Simulation summary

Within vdW-DF2, ordered Sn$_{0.5}$Ge$_{0.5}$Se$_2$ (space group P$\bar{4}$2c, #112) (remark: doubtful: it includes the strain energy of another functional's geometry) is found to have a ΔH$_f$ of -0.18 eV/atom. Within GGA-PBEsol, BaCo$_2$Cl$_6$ (space group P$\bar{3}$1m, #162) is found to have a ΔH$_f$ of -1.21 eV/atom. Within GGA-PBEsol, Pd$_3$Pb$_4$ (space group R$\bar{3}$m, #166) is found to have a ΔH$_f$ of -0.20 eV/atom. BaIr$_2$Ga$_5$ (space group Immm, #71) was studied in HSE, where its ΔH$_f$ equals -0.60 eV/atom. Mg2Lu2O5 (space group P63/mmc) was studied in WC (remark: doubtful: it includes the strain energy of another functional's geometry), where its ΔH$_f$ equals -3.05 eV/atom. Within MACE-MPA-0 (machine-learned potential), RbNa$_2$Bi (space group Cmcm, #63) is found to have a ΔH$_f$ of -0.36 eV/atom. Within r2SCAN+rVV10, ordered Ge$_{0.5}$Sn$_{0.5}$S$_{0.5}$Se$_{1.5}$ (space group Cm, #8) is found to have a ΔH$_f$ of -0.31 eV/atom. Ta$_3$Nb$_2$CN$_4$ (space group P3m1, #156) was studied in RPA@r2SCAN, where its ΔH$_f$ equals -1.06 eV/atom. Within r²SCAN, In$_5$Au$_2$SnSb (space group Imm2, #44) is found to have a ΔH$_f$ of -0.13 eV/atom. Fe$_2$CoNi$_9$ (space group P4/mmm, #123) was studied in GGA-PBEsol, where its ΔH$_f$ equals -0.04 eV/atom. La2CdZnAs2O2 (space group P-4m2) was studied in GGA-PBEsol, where its ΔH$_f$ equals -1.87 eV/atom. In experiments on NiWO4 (P2/c), the formation enthalpy is -270.9 kcal/mol (298 K). NiWO4 (space group P2/c) was studied in GGA-PBEsol (remark: not the ground state), where its ΔH$_f$ equals -1.71 eV/atom. ordered In$_{2.5}$Al$_{0.5}$N$_2$Sb (space group P3m1, #156) was studied in PET-OMAD-S (machine-learned potential), where its ΔH$_f$ equals -0.10 eV/atom. Ag$_2$BiSbS$_2$Cl$_4$ (space group Amm2, #38) was studied in PET-MAD-S 1.6+D3(BJ) (machine-learned potential), where its ΔH$_f$ equals -0.76 eV/atom. In$_4$NP$_2$As (space group P3m1, #156) was studied in PET-OMAD-S (machine-learned potential), where its ΔH$_f$ equals -0.02 eV/atom. ordered Na$_{0.5}$Li$_{0.5}$NbTe$_2$ (space group P$\bar{3}$m1, #164) was studied in PET-OMat-S (machine-learned potential), where its ΔH$_f$ equals -0.67 eV/atom. Within GGA-PBEsol, ordered Mg$_{0.25}$Hg$_{0.75}$Se$_{0.75}$Te$_{0.25}$ (space group P3m1, #156) (remark: doubtful: it includes the strain energy of another functional's geometry) is found to have a ΔH$_f$ of -0.46 eV/atom. Y$_5$Cu$_4$Ga (space group P4/mmm, #123) was studied in GGA-PBEsol, where its ΔH$_f$ equals -0.31 eV/atom. ZnWN$_2$ (space group P6$_3$/mmc, #194) was studied in HSE, where its ΔH$_f$ equals -0.31 eV/atom. AgNa2Cl3 (space group P-3m1) was studied in RPA@r2SCAN (remark: doubtful: it includes the strain energy of another functional's geometry), where its ΔH$_f$ equals -1.62 eV/atom. Within GGA-PBEsol, KBa$_2$PtO$_6$ (space group P4/mmm, #123) is found to have a ΔH$_f$ of -1.17 eV/atom. Within DFT-LDA, Ga$_6$N$_4$PAs (space group P3m1, #156) (remark: doubtful: it includes the strain energy of another functional's geometry) is found to have a ΔH$_f$ of -0.40 eV/atom. AuCuCoSn (space group Ama2, #40) was studied in GGA-PBEsol, where its ΔH$_f$ equals 0.03 eV/atom. GaAl2Te3 (space group C2/m) was studied in r2SCAN+D3(BJ), where its ΔH$_f$ equals -0.43 eV/atom. C$_7$H$_7$NO$_3$Te (space group P$\bar{1}$, #2) was studied in N12 (remark: doubtful: it includes the strain energy of another functional's geometry), where its ΔH$_f$ equals -0.12 eV/atom. Within MACE-MPA-0 (machine-learned potential), KAgRuCl6 (space group P312) is found to have a ΔH$_f$ of -0.96 eV/atom. Within HSE, PbZrSn$_2$O$_7$ (space group P2$_1$/m, #11) is found to have a ΔH$_f$ of -2.08 eV/atom. MnRhP (space group P$\bar{6}$2m, #189) was studied in optB88-vdW (remark: doubtful: it includes the strain energy of another functional's geometry), where its ΔH$_f$ equals -0.52 eV/atom. Within PET-OMat-S (machine-learned potential), CoNiCu$_6$ (space group P4/mmm, #123) is found to have a ΔH$_f$ of 0.09 eV/atom. Within HSE, BaAuGe3 (space group I4mm) (remark: doubtful: it includes the strain energy of another functional's geometry) is found to have a ΔH$_f$ of -0.45 eV/atom. SrCu2O2 (space group I41/amd) was studied in r²SCAN, where its ΔH$_f$ equals -1.55 eV/atom. TiTa4Hf5 (space group P4/mmm) was studied in DFT-LDA (remark: doubtful: it includes the strain energy of another functional's geometry), where its ΔH$_f$ equals 0.20 eV/atom.